## RhPd8(110) slab (space group #139), 5.8 Å thin film
PBEsol results
γ_surf: 1.90 J/m2

## Ti4IrAu (space group P4/mmm), (110) surface, 4.3 Å film
HSEsol results
remark: doubtful: it includes the strain energy of another functional's geometry
γ_surf: 2.33 J/m2